hydroxylated α-cristobalite SiO2(101) with 4.9 single silanols per nm², reaction O-H* + HfCp(NMe2)3 → O-Hf(NMe2)3* + CpH (first ligand exchange), 1.63 nm² surface cell
functional: ωB97M-V//r2SCAN+rVV10
remark: not checked against measurements; other bonds change too
reaction energy ΔE, separated reactants → separated products: -2.13 eV
pre-desorption reaction energy, from separated reactants to adsorbed products: -1.43 eV

surface dissociation step Ti(NH3)Br* + * → Ti(NH2)Br* + H* on N/Ti-terminated TiN(100)
functional: RPBE//rev-vdW-DF2
remark: this method puts whole depositions too far uphill
reaction energy for separately adsorbed reactants and products: -0.64 eV

the reaction CH3C(C)C(CH)(CH3)O* + O* → CH3C(C)C(C)(CH3)O* + OH* on Ru(0001)
functional: r2SCAN+rVV10//rev-vdW-DF2
remark: not checked against measurements
reaction energy for separately adsorbed reactants and products: 0.33 eV

surface reaction SiH3Cl_ads → SiH3_ads + Cl_ads on single-crystal Mo(111)
functional: RPBE//rev-vdW-DF2
remark: not checked against measurements
reaction energy for separately adsorbed reactants and products: -1.92 eV

bare (111) face of copper, reaction RuO4 → RuO3* + O* at a full inhibitor layer of pivalic acid (bound by tBuCOOH → C5H9O2* + ½ H2; 3.4 per nm²), 1.48 nm² supercell
functional: r2SCAN+rVV10
remark: not checked against measurements; the inhibitors move aside, over an unknown barrier
final-state energy with products adsorbed, relative to reactants at infinite separation: -3.18 eV

amorphous SiC:H dielectric whose H atomic fraction is 42% (represented by Si40C44H60), reaction Si-C + H2O → Si-OH + H-C of one molecule with one Si-C bond, attack at Si in 4-fold C coordination, breaking a typical 1.9 Å bond to C, which has 2 H and 2 Si nearest neighbors and bond angles of 106°, 108° and 109° with that bond
functional: r2SCAN on r2SCAN+rVV10 geometries
remark: the same calculation in r2SCAN+rVV10 missed its lab check on reaction energies; the glass is a bond-switching model
ΔE_rxn (vs. free molecule + empty glass, negative = favourable): 1.02 eV

OH-terminated amorphous Al2O3 (7.2 OH nm⁻²), reaction Mo(C6H6)2 → Mo(C6H6)* + C6H6 at a full inhibitor layer of acetylacetone (enol) (bound by Hacac + OH* → C5H7O2* + H2O; 3.6 per nm²), 1.11 nm² supercell
functional: r2SCAN+rVV10
remark: not checked against measurements; a structure isn't fully relaxed; one patch of a glass that a learned potential made; the slab has a lower form
final-state energy with products adsorbed, relative to reactants at infinite separation: 0.67 eV
overall reaction energy, separated reactants to separated products: 1.20 eV

surface decomposition of CH3NH* to CH2NH* + H* on the Si termination of TaSi2(10-12)
functional: optB88-vdW//rev-vdW-DF2
remark: not checked against measurements; the surface itself rearranges
reaction energy for separately adsorbed reactants and products: 0.37 eV

the reaction Ti(CH3CH(CH3)O)2* → Ti(CH3CH(CH3)O)* + CH3CH(CH3)O* on Si-terminated C49-TiSi2(021) (axes a < c < b)
functional: RPBE//rev-vdW-DF2
remark: this method puts whole depositions too far uphill; the surface itself rearranges
reaction energy for separately adsorbed reactants and products: -0.48 eV

bare (111) face of rhodium, reaction aniline → NHPh* + H* (by N-H scission), 0.99 nm² supercell
functional: rev-vdW-DF2//r2SCAN+rVV10
remark: not checked against measurements; its electronic state is in doubt; r2SCAN+rVV10's magnetism here may be an artefact
reaction energy before product desorption, relative to the separated reactants, with the surface annealed: -2.53 eV

GaN(0001), with three Cl for every four top Ga atoms, etch step *GaCl + *N + HF(g) + HF(g) → *GaCl-F + *N-H + HF(g) (HF splitting its H-F bond over GaCl and N, with a second HF as the proton's relay), N site with initial N–Ga bond lengths of 1.93, 1.94, 1.95 and 1.98 Å, cell area 1.05 nm²
functional: HSE06-D3(BJ)//r2SCAN+rVV10
remark: not checked against measurements; other bonds change too; the polar slab has an unscreened field; the product isn't quite the equation's
overall reaction energy, separated reactants to separated products: 0.76 eV
energy of the adsorbed product state with respect to the separated reactants: 0.74 eV

hydroxylated monoclinic ZrO2(-111), with 4.5 bridging OH per nm², reaction [C4H8O]H* + Ru(EtCp)2 → [C4H8O]Ru(EtCp)* + EtCpH (Ru(EtCp)2 = bis(ethylcyclopentadienyl)ruthenium) at a full inhibitor layer of butanal (bound by butanal + H* → C4H9O*; 3.0 per nm²), less one molecule per cell,, 1.33 nm² cell
functional: rev-vdW-DF2//r2SCAN+rVV10
remark: not checked against measurements; the separated products may be too high
overall reaction energy, separated reactants to separated products: 1.90 eV